First-principles data

r2SCAN meta-GGA gives tetragonal Cd$_4$SnS$_5$ (I4/mmm, No. 139) (at 1 GPa) an a-axis length of 3.900 Å, a lattice parameter c of 27.35 Å, a density ρ of 5.815 g cm⁻³, a mean NN distance of 2.697 Å, a smallest first-neighbour distance of sulfur of 2.681 Å and a maximum distance from S to its first-shell neighbors of 2.820 Å.
r2SCAN meta-GGA gives tetragonal ZrIn$_2$Ga (I4/mmm, No. 139) an a-axis length of 4.107 Å, a lattice parameter c of 9.781 Å, a density ρ of 7.862 g cm⁻³ and a mean NN distance of 2.904 Å.
r2SCAN meta-GGA gives orthorhombic In$_4$GaBAs$_6$ (C222, No. 21) an a-axis length of 5.778 Å, a cell length b of 17.69 Å, a lattice parameter c of 5.784 Å, a density ρ of 5.556 g cm⁻³ and a mean NN distance of 2.419 Å.
HSE06 hybrid DFT predicts that orthorhombic InAl$_2$P$_2$Sb (Imm2, No. 44) has an a-axis length of 4.100 Å, a cell length b of 4.141 Å, a lattice parameter c of 17.50 Å, a density ρ of 3.940 g cm⁻³, a mean NN distance of 2.473 Å and an average distance d$_{avg}$ from P to the 4 nearest atoms of 2.455 Å.